formula & space group & method & remark & result \\
\hline
ScGa & Cmcm & r2SCAN & the magnetic order is undecided & maximum local moment m$_{max}$ 0.10 Bohr magnetons; spontaneous magnetization 0.06 T; absolute value of the spin polarization at E$_{F}$ 24 %; energy of the lowest non-ferromagnetic order relative to the ferromagnetic state 2 meV per magnetic atom \\
CaMg$_{5}$Ni$_{2}$O$_{8}$ & I4/mmm & r2SCAN & - & maximum local moment m$_{max}$ 1.57 Bohr magnetons; spontaneous magnetization 0.00 T; energy of the lowest non-ferromagnetic order relative to the ferromagnetic state -188.1 meV per magnetic atom \\
WFe$_{4}$SiB$_{2}$ & I4/mcm & r2SCAN & - & maximum local moment m$_{max}$ 2.30 Bohr magnetons; spontaneous magnetization 0.00 T; absolute value of the spin polarization at E$_{F}$ 0.00 %; energy of the lowest non-ferromagnetic order relative to the ferromagnetic state -67 meV per magnetic atom \\
Zn$_{2}$MoSiN$_{4}$ & P1 & r2SCAN & - & maximum local moment m$_{max}$ 0.28 Bohr magnetons; spontaneous magnetization 0.00 T; energy of the lowest non-ferromagnetic order relative to the ferromagnetic state -291 meV per magnetic atom \\
Cu$_{3}$MoO$_{6}$ & Pa-3 & r2SCAN & - & maximum local moment m$_{max}$ 0.59 Bohr magnetons; spontaneous magnetization 0.00 T; energy of the lowest non-ferromagnetic order relative to the ferromagnetic state -31 meV per magnetic atom \\
La5Cr5O14 & C2/c & r²SCAN+U & - & maximum local moment m$_{max}$ 2.68 Bohr magnetons; energy of the lowest non-ferromagnetic order relative to the ferromagnetic state -169 meV per magnetic atom \\
CuMgFeRuO$_{6}$ & P1 & r2SCAN & - & maximum local moment m$_{max}$ 3.77 Bohr magnetons; spontaneous magnetization 0.00 T; energy of the lowest non-ferromagnetic order relative to the ferromagnetic state -25 meV per magnetic atom \\
Ni$_{2}$GaAlS$_{5}$ & P4/nmm & r²SCAN+rVV10 & - & maximum local moment m$_{max}$ 1.42 Bohr magnetons; spontaneous magnetization 0.00 T; energy of the lowest non-ferromagnetic order relative to the ferromagnetic state -57 meV per magnetic atom \\
Cr$_{6}$CoGa$_{3}$ & P4/mmm & BEEF-vdW & - & maximum local moment m$_{max}$ 2.08 Bohr magnetons; spontaneous magnetization 0.48 T; absolute value of the spin polarization at E$_{F}$ 53 % \\
MoMnC & P2$_{1}$/c & PBEsol & - & maximum local moment m$_{max}$ 1.53 Bohr magnetons; spontaneous magnetization 0.00 T; absolute value of the spin polarization at E$_{F}$ 0.00 %; energy of the lowest non-ferromagnetic order relative to the ferromagnetic state -9 meV per magnetic atom \\
Ga2RuO6 & P21/c & r2SCAN & - & maximum local moment m$_{max}$ 0.82 Bohr magnetons; spontaneous magnetization 0.00 T; energy of the lowest non-ferromagnetic order relative to the ferromagnetic state -13 meV per magnetic atom \\
CuFeHf2O6 & P21/c & r²SCAN+U & - & maximum local moment m$_{max}$ 3.68 Bohr magnetons; spontaneous magnetization 0.00 T; energy of the lowest non-ferromagnetic order relative to the ferromagnetic state -129 meV per magnetic atom \\
Ca$_{2}$NiMoO$_{6}$ & P-1 & r²SCAN+U & - & maximum local moment m$_{max}$ 1.67 Bohr magnetons; spontaneous magnetization 0.00 T; energy of the lowest non-ferromagnetic order relative to the ferromagnetic state -6 meV per magnetic atom \\
MoCo3Ni3 & P63/m & r2SCAN & - & maximum local moment m$_{max}$ 1.97 Bohr magnetons; spontaneous magnetization 0.00 T; absolute value of the spin polarization at E$_{F}$ 0.00 %; energy of the lowest non-ferromagnetic order relative to the ferromagnetic state -6 meV per magnetic atom \\
MnAuSi$_{2}$ & P2$_{1}$/m & r2SCAN & - & maximum local moment m$_{max}$ 2.47 Bohr magnetons; spontaneous magnetization 0.00 T; absolute value of the spin polarization at E$_{F}$ 0.00 %; energy of the lowest non-ferromagnetic order relative to the ferromagnetic state -63 meV per magnetic atom \\
Mn2SnSiO6 & P21/c & r²SCAN+U+rVV10 & - & maximum local moment m$_{max}$ 4.16 Bohr magnetons; spontaneous magnetization 0.00 T; energy of the lowest non-ferromagnetic order relative to the ferromagnetic state -30 meV per magnetic atom \\
V$_{4}$MnNiIrSn & P1 & r2SCAN & - & maximum local moment m$_{max}$ 3.90 Bohr magnetons; spontaneous magnetization 0.09 T; absolute value of the spin polarization at E$_{F}$ 3 % \\
Pb$_{2}$ZrMoO$_{6}$ & C2 & r²SCAN+U & - & maximum local moment m$_{max}$ 1.06 Bohr magnetons; spontaneous magnetization 0.00 T; energy of the lowest non-ferromagnetic order relative to the ferromagnetic state -24 meV per magnetic atom \\
BaCoInO4 & Pc & r²SCAN+U & - & maximum local moment m$_{max}$ 2.79 Bohr magnetons; spontaneous magnetization 0.00 T; energy of the lowest non-ferromagnetic order relative to the ferromagnetic state -49 meV per magnetic atom \\
Co7Ge3 & C2/m & r2SCAN & - & maximum local moment m$_{max}$ 1.95 Bohr magnetons; spontaneous magnetization 1.01 T; absolute value of the spin polarization at E$_{F}$ 34 %; energy of the lowest non-ferromagnetic order relative to the ferromagnetic state 39 meV per magnetic atom \\
MgCo$_{2}$Sn & Fm-3m & r2SCAN & - & maximum local moment m$_{max}$ 1.21 Bohr magnetons; spontaneous magnetization 0.00 T; absolute value of the spin polarization at E$_{F}$ 0.00 %; energy of the lowest non-ferromagnetic order relative to the ferromagnetic state -73 meV per magnetic atom \\
AlTiS$_{3}$ & P2/c & r²SCAN+rVV10 & - & maximum local moment m$_{max}$ 1.02 Bohr magnetons; spontaneous magnetization 0.01 T; absolute value of the spin polarization at E$_{F}$ 32 %; energy of the lowest non-ferromagnetic order relative to the ferromagnetic state -89.7 meV per magnetic atom \\
CoZrRuO6 & P-31c & r²SCAN+U & - & maximum local moment m$_{max}$ 1.52 Bohr magnetons; spontaneous magnetization 0.00 T; energy of the lowest non-ferromagnetic order relative to the ferromagnetic state -31 meV per magnetic atom \\
NiZrN$_{2}$ & R-3m & r2SCAN & - & maximum local moment m$_{max}$ 1.48 Bohr magnetons; spontaneous magnetization 0.00 T; energy of the lowest non-ferromagnetic order relative to the ferromagnetic state -32.7 meV per magnetic atom \\
Pt$_{4}$O$_{5}$ & P4$_{2}$/m & r2SCAN & - & maximum local moment m$_{max}$ 0.30 Bohr magnetons; spontaneous magnetization 0.00 T; absolute value of the spin polarization at E$_{F}$ 0.00 %; energy of the lowest non-ferromagnetic order relative to the ferromagnetic state -9.8 meV per magnetic atom \\
YPdRuO5 & Pnnm & r2SCAN & - & maximum local moment m$_{max}$ 1.24 Bohr magnetons; spontaneous magnetization 0.00 T; energy of the lowest non-ferromagnetic order relative to the ferromagnetic state -147 meV per magnetic atom \\
FeWN$_{2}$ & P6$_{3}$/mmc & r2SCAN & - & maximum local moment m$_{max}$ 3.41 Bohr magnetons; spontaneous magnetization 1.19 T; absolute value of the spin polarization at E$_{F}$ 100 %; energy of the lowest non-ferromagnetic order relative to the ferromagnetic state 17.6 meV per magnetic atom \\
MgTa2O5 & C2/m & r2SCAN & the magnetic order is undecided & maximum local moment m$_{max}$ 0.14 Bohr magnetons; spontaneous magnetization 0.13 T; absolute value of the spin polarization at E$_{F}$ 55 % \\
CuMn(CO$_{3}$)$_{2}$ & P-1 & r²SCAN+U & - & maximum local moment m$_{max}$ 4.24 Bohr magnetons; spontaneous magnetization 0.47 T; energy of the lowest non-ferromagnetic order relative to the ferromagnetic state -27 meV per magnetic atom \\
Ti$_{2}$TcO$_{6}$ & Pnnm & HSE06 & - & maximum local moment m$_{max}$ 1.69 Bohr magnetons; spontaneous magnetization 0.00 T; energy of the lowest non-ferromagnetic order relative to the ferromagnetic state -74 meV per magnetic atom \\
BaSrTiF6 & Pbcn & r²SCAN+U & the magnetic order is undecided & maximum local moment m$_{max}$ 1.38 Bohr magnetons; spontaneous magnetization 0.16 T; energy of the lowest non-ferromagnetic order relative to the ferromagnetic state 0.0 meV per magnetic atom \\
CuCo$_{2}$FeO$_{5}$ & C2/m & r²SCAN+U & - & maximum local moment m$_{max}$ 3.91 Bohr magnetons; spontaneous magnetization 0.00 T; energy of the lowest non-ferromagnetic order relative to the ferromagnetic state -84 meV per magnetic atom \\